DFT results

formula & space group & system & method & remark & result \\
\hline
Pb3BeTe3S & R3m & on the lattice of BeHg3Te3S & DFT-PBEsol & - & DOS near EF (about ±0.2 eV) 0.393 states/eV per atom \\
Hf2MoCd intermetallic & P4/mmm & on the lattice of Hf2MoIn & DFT-HSE06 & - & calculated band gap 0.00 eV \\
GaIn3P3Sb & Amm2 & - & DFT-r2SCAN & - & cell volume per atom 26.5 A^3/atom \\
wolframite-type MnMoO4 & P2/c & - & DFT-r2SCAN & not the ground state & largest on-site spin moment 4.391 Bohr magnetons; median of the optical transition energies 3.733 eV \\
LiNbO3-type MgTiO3 & R3c & - & HLE16 & doubtful & conduction-band effective mass 2.27 m₀ \\
barium lead tin oxide (BaPbSn2O6) & Amm2 & - & SevenNet-l3i5 (machine-learned potential) & - & cell volume per atom 14.5 A^3/atom \\
ZrMn6GaSn5 intermetallic & P-6m2 & on the lattice of ZrMn6GaPb5 & HSE12s & - & DOS near EF (about ±0.4 eV) 0.423 states/eV per atom; electron spin polarization in an energy window around EF -18.45 %; largest on-site spin moment 4.487 Bohr magnetons \\
Pt5AlGe & P4/mmm & - & PET-OMAD-S (machine-learned potential) & - & elastic modulus C44 89.55 GPa; Poisson's ratio (Voigt–Reuss–Hill average) 0.340; speed of sound (longitudinal, polycrystalline) 4.362 km/s; polycrystalline transverse sound velocity 2.150 km/s; Debye temperature ΘD from the average sound velocity 289.4 K \\